Simulation summary

MnFe₂ (No. 12); r2SCAN meta-GGA; logarithmic volume derivative of the magnetic moment 0.89; inverse volume compressibility 110 GPa
La₂CoNi₃Si₄ (No. 115); r2SCAN meta-GGA; logarithmic volume derivative of the magnetic moment 0.16; inverse volume compressibility 121 GPa
MnFe5Al4 (Pmm2); r2SCAN meta-GGA; logarithmic volume derivative of the magnetic moment 0.88; inverse volume compressibility 129 GPa
MgTiCoIr (No. 216); r2SCAN meta-GGA; logarithmic volume derivative of the magnetic moment 3.83; inverse volume compressibility 156 GPa
NiAu₂ (No. 139); r2SCAN meta-GGA; logarithmic volume derivative of the magnetic moment 2.44; inverse volume compressibility 151 GPa
ordered BaMg₁.₅Zn₀.₅ (No. 166); r2SCAN meta-GGA; logarithmic volume derivative of the magnetic moment -3.88; inverse volume compressibility 24.2 GPa
MnPt₉Ga₂ (No. 123); r2SCAN meta-GGA; logarithmic volume derivative of the magnetic moment 0.60; inverse volume compressibility 234 GPa
Ni₉GaGe₂ (No. 123); r2SCAN meta-GGA; logarithmic volume derivative of the magnetic moment 1.16; inverse volume compressibility 211 GPa
Cr₃MoSe₈ (No. 6); r2SCAN+rVV10; logarithmic volume derivative of the magnetic moment 0.65; inverse volume compressibility 32.8 GPa
V₅S₆ (No. 163); r2SCAN meta-GGA; logarithmic volume derivative of the magnetic moment 0.70; inverse volume compressibility 89.1 GPa
C20H20Cl2MnN4O2 (P-1); r2SCAN+rVV10; logarithmic volume derivative of the magnetic moment -0.01; inverse volume compressibility 14.0 GPa
LaYMgZn (P4mm); r2SCAN meta-GGA; logarithmic volume derivative of the magnetic moment 5.41; inverse volume compressibility 44.0 GPa
PdIr₂F₉ (No. 150); r2SCAN meta-GGA; logarithmic volume derivative of the magnetic moment 0.03; inverse volume compressibility 31.3 GPa
LaMnGe₃ (No. 107); r2SCAN meta-GGA; logarithmic volume derivative of the magnetic moment 1.56; inverse volume compressibility 71.6 GPa
Ta3V7Si6 (P-62m); r2SCAN meta-GGA; logarithmic volume derivative of the magnetic moment 3.75; inverse volume compressibility 197 GPa
MnGa₁₂ (No. 229); r2SCAN meta-GGA; logarithmic volume derivative of the magnetic moment 1.16; inverse volume compressibility 67.2 GPa
Mo₂CoRh₅ (No. 38); r2SCAN meta-GGA; logarithmic volume derivative of the magnetic moment 1.46; inverse volume compressibility 277 GPa
CrMn₅Co₂ (No. 139); r2SCAN meta-GGA; logarithmic volume derivative of the magnetic moment 0.78; inverse volume compressibility 109 GPa
Sc₃Si (No. 86); r2SCAN meta-GGA; logarithmic volume derivative of the magnetic moment 0.94; inverse volume compressibility 78.1 GPa
V₄MnRu (No. 123); r2SCAN meta-GGA; logarithmic volume derivative of the magnetic moment 4.91; inverse volume compressibility 149 GPa
MnCo₂InC (No. 123); r2SCAN meta-GGA; logarithmic volume derivative of the magnetic moment 1.45; inverse volume compressibility 137 GPa
VPdCu (No. 129); r2SCAN meta-GGA; logarithmic volume derivative of the magnetic moment 2.42; inverse volume compressibility 181 GPa
Eu₃Ni₁₃B₂ (No. 191); r2SCAN meta-GGA; logarithmic volume derivative of the magnetic moment 0.38; inverse volume compressibility 145 GPa
SrTi₃(BO₃)₄ (No. 5); r2SCAN+U; logarithmic volume derivative of the magnetic moment 0.18; inverse volume compressibility 144 GPa